{"formula": "hydroxylated (0001) slab of hexagonal La2O3 (OH coverage: 10.0 nm⁻²)", "case": "I atom (bonded to 2 La of the surface; accepting 2 H bonds from O) of reacted SiH2I2 (split into H2ISi (on O) and I (on La)), coverage 0.83 per nm²", "xc": "r²SCAN ΔSCF on r²SCAN+rVV10 geometries", "remark": "not checked against measurements; one of several forms of this termination; the surface is metastable, as it has a lower form; other products may be lower; a little less sure, as it converged slowly", "I 3d5/2 core-level shift (CLS) from the line of I bound to Si in gas-phase SiH2I2 [eV]": -4.12, "final-state contribution to the I 3d5/2 core-level shift relative to I bonded to Si in gas-phase SiH2I2 [eV]": -1.28}